Computed values

formula  system  theory  remark  H dissociation energy to interstitial H 5.8 Å into a-InGaZn4O7, EF at the VBM of a-InGaZn4O7 [eV]
N on O's site with added H near the interface of amorphous HfO2 on amorphous InGaZn4O7  0.5 Å into the amorphous InGaZn4O7 from interface 1  r²SCAN  one site in one model; the passivant doesn't stay bonded at the defect; a nearby site is lower; a lower state of another sort isn't counted; includes a wider rearrangement of the stack; its depth differs with its charge; not checked against measurements  2.30